When tetragonal BaCu2O2 in I41/amd, No. 141 (sheared by +3% between the [100] and [001] axes) is calculated with HSE06 hybrid DFT, the calculated band gap is 2.60 eV.